1. amorphous In-Ga-O with In:Ga = 1:5, Ga atom (bonded to 5 O; 2.55 Å from the defect) at interstitial H (charge -1; as a hydroxyl; nearest metals Ga at 2.6 Å, Ga at 2.6 Å, Ga at 2.7 Å, Ga at 2.8 Å and Ga at 2.8 Å): LAK on r2SCAN geometries (remark: such values missed their lab check; a learned potential made the glass; metals trap two of the electrons, and in HSE06 such forms are almost never as stable as charge +1; includes a lasting rearrangement of the glass) quadrupole coupling C_Q of ⁷¹Ga 11.4 MHz
2. otherwise Cl-covered Si(001)-2×1, reaction Si3H8(g) → SiH(SiH3)2* + H* (dissociative adsorption) at the two atoms of one dimer (bare Si and bare Si), 2.36 nm² cell: transition-state theory on HSE06-D3(BJ)//r2SCAN+rVV10 (remark: r2SCAN+rVV10 missed its lab check on barriers) log10 of the rate of crossing the barrier in s⁻¹ (from the gas at 1 Torr, per free site, 600 °C) 4.6, log10 of the rate of crossing the barrier in s⁻¹ (from the gas at 1 Torr, per free site, 800 °C) 3.9, log10 of the rate of crossing the barrier in s⁻¹ (from the gas at 1 Torr, per free site, 1000 °C) 3.5, log10 of the rate constant of crossing the barrier in s⁻¹ (from the adsorbed state, 400 °C) 11.0, log10 of the rate constant of crossing the barrier in s⁻¹ (from the adsorbed state, 600 °C) 11.4, log10 of the rate constant of crossing the barrier in s⁻¹ (from the adsorbed state, 800 °C) 11.7
3. aqueous-phase reaction between H₂O and SiF₂(OH)₂ forming HF and SiF(OH)₃, 1 M in pure H2O, no dissociation, no explicit solvent waters: r2SCAN-D4/SMD//B3LYP-D4 (remark: checked against only a few measurements; the continuum hydrates HF too weakly) Gibbs energy of reaction at 25 °C 31.4 kJ/mol
4. reaction [Ru(HO₂)(H₂O)₅]²⁺ ⇌ [Ru(HO₂)(OH)(H₂O)₄]⁺ + H⁺ in aqueous solution, ligand, in any protonation state: peroxide: r2SCAN-D4/SMD//B3LYP-D4 with no outer waters and a literature proton hydration energy (remark: the same calculation in ωB97M-V/SMD missed its lab check; the method's mean absolute error on like measurements is 4.0 log units) pKa at 25 °C 0.1
5. alpha-quartz O₂Si (space group P3₂21, trigonal), substitutional P on the Si site, spin state with total moment 0 μB for defect charge +1 and 1 μB for defect charge 0: DD-r2SCAN (remark: one charge is never the lowest (negative U)) mass-weighted displacement ΔQ between the charge states (+1/0) 4.87 amu^½ Å, largest displacement of an atom between the charge states (+1/0) 0.55 Å
6. gas-phase dissociative ionization e⁻ + BH2(NMe3) → BH(NMe3)⁺ + H + 2 e⁻: B2GP-PLYP-D3(BJ)//ωB97X-D3(BJ) (remark: not checked against measurements) thermochemical threshold energy at 0 K 9.63 eV
7. amorphous form of InGaZnO₄, O atom (bonded to 2 In and 1 Zn; 3.53 Å from the defect) at an O vacancy holding one H (charge +1; as H on metal; the missing O was bonded to 2 Ga and 1 Zn; nearest metals Ga at 1.8 Å, Zn at 2.0 Å, Ga at 2.8 Å, Zn at 3.2 Å and In at 3.3 Å): r²SCAN (remark: such values missed their lab check; a learned potential made the glass) quadrupole coupling C_Q of ¹⁷O 3.63 MHz, field-gradient asymmetry η 0.46
8. aqueous SiF₃-OSiF₃ + OH⁻ reaction (Si–O cleavage, SiO₂ cluster model), extra explicit waters: 3, etchant: 1 M, mechanism: associative: PBE0-D3(BJ)/SMD//B3LYP-D4 (remark: this method missed its lab check) Gibbs energy barrier at 25 °C (largest rise from the reactants or any minimum reached first) 50.1 kJ/mol, log10 of the Eyring rate per bond in s⁻¹ (25 °C, 1 mol/L of etchant) 4.0
9. sublimation 1/2 Cu2(C10H17N2)2(s) → CuC10H17N2(g) (C10H17N2 has SMILES CC1(C)CC2CC(C)(C)[N-]C2=N1), molecular solid, SG Pbca, 4 f.u./cell: rev-vdW-DF2 (remark: this method missed its lab check on differences between like compounds; probably too high, as the crystal has no thermal expansion or disorder) sublimation entropy at 298 K and 1 bar 234 J/(mol K)
10. interstitial O₂ in a-InGaZnO with In:Ga:Zn = 3:2:1, charge -2, as a peroxide ion, with O bonded to Ga at 1.93 Å, In at 2.39 Å, and O bonded to Ga at 2.04 Å, In at 2.33 Å, In at 2.59 Å: r²SCAN (remark: a learned potential made the glass) O-O bond length 1.475 Å, highest harmonic wavenumber of the defect's atoms, with the host held 889 cm-1, mean Bader charge of that O -0.72 e
11. S substituting for Al at the (211) twin boundary in θ-CuAl2, one solute atom per 0.74 nm²: RPBE (remark: not checked against measurements) Rice-Wang change in the work of separation per solute atom (negative if embrittling) (solute left where the cleavage finds it) -1.09 eV
12. gas-phase reaction ZnI2 → ZnI + I: RPBE//PBE0-D3(BJ) reaction enthalpy at 298 K 270.3 kJ/mol
13. otherwise H-saturated 4H-SiC(0001̄), reaction C2H2(g) → C2H2* (addition to dangling bonds; one C atom bonds to each site) at two neighbouring top atoms (bare C and bare C), 0.98 nm² surface cell: rev-vdW-DF2//r2SCAN+rVV10 (remark: not checked against measurements) adsorption energy before reaction (negative if bound) -0.23 eV, reaction energy (from the separated reactants to the product) -4.57 eV
14. gaseous AlO(OH), name: hydroxooxoaluminium: ωB97M-V//ωB97X-D3(BJ) O 2p share of the orbital emptied by vertical ionization 89 %, Al 3p share of the orbital emptied by vertical ionization 9 %, root-mean-square radius of the orbital emptied by vertical ionization 1.0 Å
15. MoP (space group P-6m2), slip by 1/3[2-1-10] on (01-10): LDA on r2SCAN geometries (remark: not checked against measurements) unstable stacking fault energy (relaxed only along the normal) 1861 mJ/m²
16. rhombohedral Bi₂Te₃, substitutional C on the Te site, Wyckoff 6c, local environment 3 × Bi and 2 × Te, avg. neighbor distance 3.36 Å: r2SCAN+rVV10 (remark: this charge state isn't settled) local moment on the C atom (charge -1, in its PAW sphere) 0.41 μB
17. Ti(OEt)4 adsorbed on bare Cu(111), intact molecule, surface coverage 0.67 nm^-2: rev-vdW-DF2 (remark: the same calculation in r2SCAN+rVV10 missed its lab check; counts from the monomer, though the vapour can be largely dimers) adsorption energy (negative if bound) -1.15 eV
18. amorphous In-Ga-O with In:Ga = 3:1, H atom (neighbours Ga at 1.59 Å (which has 3 O); nearest O at 2.67 and 2.70 Å) at an O vacancy holding one H (charge +1; as H on metal; the missing O was bonded to 3 In and 1 Ga; nearest metals Ga at 1.8 Å, In at 2.3 Å, In at 2.4 Å, In at 2.8 Å and In at 3.7 Å): LAK on r2SCAN geometries (remark: such values missed their lab check, which had only other elements; a learned potential made the glass) quadrupole coupling C_Q of ²H 0.076 MHz, field-gradient asymmetry η 0.05
19. gas-phase reaction RuO4 + SiF(OSiH3)3 → RuO3(OSi(OSiH3)3)F, second reactant: a molecular model of a fluoride; surface modeled: silica: transition-state theory with Eckart tunneling on r2SCAN-D4//ωB97X-D3(BJ) (remark: not checked against measurements; a lower saddle may exist) log10 of the rate constant in cm³ molecule⁻¹ s⁻¹ (100 °C, high-pressure limit) -33.0, log10 of the rate constant in cm³ molecule⁻¹ s⁻¹ (200 °C, high-pressure limit) -29.1, log10 of the rate constant in cm³ molecule⁻¹ s⁻¹ (300 °C, high-pressure limit) -26.5, log10 of the rate constant in cm³ molecule⁻¹ s⁻¹ (400 °C, high-pressure limit) -24.8
20. solid Ni(C6H9O2)2 (C6H9O2 has SMILES CC(=O)C(C)=C(C)[O-]), crystal of discrete molecules packed in P1̄, 1 f.u. in the primitive cell: rev-vdW-DF2 density 1.548 g/cm³, lowest optical phonon wavenumber at Γ 55 cm-1
21. the reaction Ir(acac)3* → Ir(acac)2* + acac* on Ir(111) precovered with 3.7 NH per nm², 1.61 nm² cell, acac: acetylacetonate: optB88-vdW//rev-vdW-DF2 (remark: the same calculation in rev-vdW-DF2 missed its lab check on clean surfaces' barriers; the search may have missed a lower arrangement of the layer; the clean surface was searched harder than the layer; it binds differently on the clean surface; the clean surface's value is doubtful) energy of the transition state less that on the clean surface, both relative to the gas 1.23 eV
22. clean (111) surface of copper in comparison with amorphous SiO₂ bearing 4.1 OH per square nanometer, initial uptake of tetrakis(dimethylamido)hafnium after the inhibitor benzotriazole (100 Pa; a layer with a one-molecule gap in each cell wherever it stays), 10 Pa precursor partial pressure: transition-state theory on r2SCAN+rVV10 (no better than guessing on published processes) (remark: this method missed its lab check on sticking probabilities; first steps on ideal surfaces, not a film's selectivity; one patch of a glass that a learned potential made; the limits are for a further step that takes 1 s or no time; the slab has a lower form; this approach missed its lab check on selectivity; uptake on Cu(111) may be too high; uptake on SiO2 may be too low) lower limit of log10 of the uptake rate on Cu(111) over that on SiO2 (250 °C) -18.3, lower limit of log10 of the uptake rate on Cu(111) over that on SiO2 (350 °C) -16.8, upper limit of log10 of the uptake rate on Cu(111) over that on SiO2 (250 °C) -15.2, upper limit of log10 of the uptake rate on Cu(111) over that on SiO2 (350 °C) -13.0
23. Si substituting for Ru at the coincidence interface of RuAl(110) with N-terminated TiN(111), one solute atom per 1.64 nm², matched at 13:21 surface cells, rotated by 11.3°, TiN strained by 1.7% and -1.2%: GGA-PBEsol (remark: not checked against measurements; an idealized interface, with no sites tried inside the TiN) segregation energy from a substitutional site in bulk RuAl (negative if bound) (most stable site) -1.40 eV
24. gas-phase reaction cyclo[C(CH2CH3)(SiCl3)CHCHCHCH] → cyclo[C(SiCl3)CHCHCHCH] + C2H5: a collision-limit estimate on PBE0-D3(BJ) with Lindemann falloff (remark: not checked against measurements) log10 of an upper bound on the rate constant in s⁻¹ (300 °C, in 100 Pa of N2) -4.6
25. gaseous MoCl4(NEtMe), name: tetrachloro(ethylmethylamido)molybdenum: r2SCAN-D4//ωB97X-D3(BJ) (remark: not checked against measurements; the ion is at best metastable) adiabatic ionization energy 7.93 eV
26. Ne–As pair (neutral atoms, isolated), head-on impact, CM-frame energies, lowest electronic state obtained: scalar-relativistic ωB97M-V (remark: not checked against measurements) distance of closest approach (at 1 eV) 2.193 Å, distance of closest approach (at 3 eV) 1.788 Å, distance of closest approach (at 10 eV) 1.378 Å, distance of closest approach (at 30 eV) 1.114 Å, distance of closest approach (at 100 eV) 0.868 Å, distance of closest approach (at 300 eV) 0.654 Å
27. gaseous Ga2(mmp)2Cl4 in the saturated vapor over solid Ga2(mmp)2Cl4, molecular solid, space group: P21/c, formula units per primitive cell: 2: rev-vdW-DF2 (remark: this method missed its lab check on differences between like compounds; melting and decomposition are ignored; this method overstates metal-organics' vapor pressures, on average over tenfold; this functional's sublimation energies depend on the pseudopotentials) mole fraction (at the temperature where the vapor pressure is 1 Torr) 0.95
28. prereactive complex in the gas-phase abstraction reaction of In(CH₃)₃ with CH₃ forming In(CH₂)(CH₃)₂ and CH₄, spin doublet: ωB97X-D3(BJ) C-H distance (bond that the reaction breaks) 1.10 Å, C-H Mayer bond order (bond that the reaction breaks) 0.95, C-H distance (bond that the reaction forms) 3.58 Å, C-H Mayer bond order (bond that the reaction forms) 0.00
29. the aqueous cleavage of the Si-Cl bond of Si(OSiH3)3-Cl (a cluster model of SiO2 with leftover Cl) by HF2⁻, 3 further explicit waters, etchant at 1 mol/L, associative path: B3LYP-D4/C-PCM (remark: this method missed its lab check) Gibbs energy rise at 25 °C (between the two points that set ωB97M-V's barrier) 57.3 kJ/mol
30. breaking of the Si–O bond in the SiO₂ model compound Si(OSiH₃)F₂-OSiH₃ by ethanoic acid under aqueous conditions, extra explicit waters: 3, etchant: 1 M, mechanism: associative: ωB97M-V/SMD//B3LYP-D4 (remark: this method missed its lab check) gas-phase electronic part of the Gibbs energy barrier at 25 °C 4.0 kJ/mol, continuum solvation part of the Gibbs energy barrier at 25 °C 7.9 kJ/mol, zero-point part of the Gibbs energy barrier at 25 °C 5.3 kJ/mol, thermal enthalpy part of the Gibbs energy barrier at 25 °C -1.1 kJ/mol, entropic (-TΔS) part of the Gibbs energy barrier at 25 °C 61.1 kJ/mol
31. AlHF* → AlH* + F* on Rh(111): rev-vdW-DF2 Al-F distance in the transition state (breaking bond) 2.73 Å, magnitude of the transition state's imaginary frequency (rigid slab) 142 cm-1, net Bader charge on the adsorbate in the transition state 0.63 e, zero-point correction to the forward barrier -0.03 eV
32. the aqueous equilibrium [Pb(HO2)(H2O)5]⁺ + HO2⁻ ⇌ [Pb(HO2)(H2O2)(OH)(H2O)] + 3 H2O, ligand, in any protonation state: peroxide: ωB97M-V/SMD//B3LYP-D4 with 12 explicit outer waters (remark: this method missed its lab check; the method's mean absolute error on like measurements is 1.8 log units) log10 of the binding constant at 25 °C 1.3, standard Gibbs energy of reaction at 25 °C -7.3 kJ/mol